MgLu$_{2}$O$_{4}$ (Imma) was studied in r²SCAN+D3(BJ)-ATM (remark: doubtful), where its hole effective mass (harmonic mean over directions) equals 1.720 m0.